First-principles data

Crystal, System, Functional, Remark, Result
"Ta(NMe2)5 adsorbed on hydroxylated monoclinic HfO2(001), with 7.6 bridging OH per nm²", "coverage 0.95 per nm², intact", r2SCAN+rVV10, not checked against measurements, "electronic adsorption energy ΔE_ads, exothermic negative -1.21 eV"
Rh(C2H4)2(acac) on Rh(211) with 7.9 O atoms nm⁻² preadsorbed, "1.78 nm² cell, acac: acetylacetonate", optB88-vdW//rev-vdW-DF2, the same calculation in rev-vdW-DF2 missed its lab check on clean surfaces; the surface itself rearranges, adsorbate binding energy (negative = attractive) -1.98 eV